Calculated properties

| Formula | Space group | Method | Result | lab value |
|---|---|---|---|---|
| La₂AlRuO₆ | P4/mmm, tetragonal | PET-OMat-S (machine-learned potential) | elastic constant C44 30.35 GPa; νH 0.355; polycrystalline longitudinal sound velocity 6.133 km/s; speed of sound (shear waves, polycrystal) 2.907 km/s; Debye temperature (elastic) 427.3 K | - |
| rhombohedral antimony selenide | - | PBE+D3(BJ) | elastic constant C44 31.18 GPa | - |
| cubic Ca₃NAs | - | LDA | elastic constant C44 51.94 GPa; νH 0.177; polycrystalline longitudinal sound velocity 6.609 km/s; speed of sound (shear waves, polycrystal) 4.139 km/s; Debye temperature (elastic) 498.4 K | - |
| B3AlP3As | P3m1 | PET-MAD-S 1.6 (machine-learned potential) | elastic constant C44 74.55 GPa; νH 0.188; empirically estimated Vickers hardness 14.11 GPa; polycrystalline longitudinal sound velocity 8.532 km/s; speed of sound (shear waves, polycrystal) 5.288 km/s; Debye temperature (elastic) 718.3 K | - |
| Co₄AlGe₃ | R3, rhombohedral | MACE-MPA-0 (machine-learned potential) | elastic constant C44 82.94 GPa; νH 0.275; polycrystalline longitudinal sound velocity 6.003 km/s; speed of sound (shear waves, polycrystal) 3.347 km/s; Debye temperature (elastic) 481.2 K | - |
| B2 ZrRu | Pm-3m | PBEsol | elastic constant C44 67.85 GPa; νH 0.314; polycrystalline longitudinal sound velocity 5.732 km/s; speed of sound (shear waves, polycrystal) 2.987 km/s; Debye temperature (elastic) 388.4 K | - |
| Hf₂AlC MAX phase | P6₃/mmc, hexagonal | MACE-MPA-0 (machine-learned potential) | elastic constant C44 97.86 GPa; νH 0.234; polycrystalline longitudinal sound velocity 5.245 km/s; speed of sound (shear waves, polycrystal) 3.091 km/s; Debye temperature (elastic) 399.9 K | - |
| Ni₄In₇Sb | R3m, rhombohedral | SevenNet-0 (machine-learned potential) | elastic constant C44 21.89 GPa; νH 0.381; polycrystalline longitudinal sound velocity 3.589 km/s; speed of sound (shear waves, polycrystal) 1.574 km/s; Debye temperature (elastic) 194.8 K | - |
| AuIn₂ | Fm-3m, cubic | PBE | elastic constant C44 17.13 GPa; νH 0.361; polycrystalline longitudinal sound velocity 2.847 km/s; speed of sound (shear waves, polycrystal) 1.327 km/s; Debye temperature (elastic) 152.3 K | Debye temperature 187 K |
| Zn₆S₅Te | P3m1, trigonal | Stillinger-Weber (force field) | elastic constant C44 24.50 GPa; νH 0.354; polycrystalline longitudinal sound velocity 5.846 km/s; speed of sound (shear waves, polycrystal) 2.779 km/s; Debye temperature (elastic) 334.8 K | - |
| SrFeNO₂ | P4/mmm, tetragonal | PET-OMat-S (machine-learned potential) | elastic constant C44 40.20 GPa; νH 0.268; polycrystalline longitudinal sound velocity 5.906 km/s; speed of sound (shear waves, polycrystal) 3.323 km/s; Debye temperature (elastic) 477.5 K | - |
| Sc₆InN₇ | R-3m, rhombohedral | SevenNet-0 (machine-learned potential) | elastic constant C44 83.54 GPa; νH 0.276; polycrystalline longitudinal sound velocity 7.776 km/s; speed of sound (shear waves, polycrystal) 4.325 km/s; Debye temperature (elastic) 632.3 K | - |
| SrMg2Al | P4/mmm | PET-MAD-S 1.6 (machine-learned potential) | elastic constant C44 37.08 GPa; νH 0.245; polycrystalline longitudinal sound velocity 4.766 km/s; speed of sound (shear waves, polycrystal) 2.768 km/s; Debye temperature (elastic) 306.4 K | - |
| Ga₅AlP₄As₂ | P3m1, trigonal | GFN1-xTB (tight binding) | elastic constant C44 30.11 GPa | - |
| wurtzite aluminum nitride | - | MACE-MPA-0 (machine-learned potential) | elastic constant C44 101.4 GPa | C44 118 GPa (hexagonal, single crystal, 298 K) |
| ordered Sn₀.₅Si₀.₅O₂ | P-3m1, trigonal | SevenNet-0 (machine-learned potential) | elastic constant C44 17.50 GPa | - |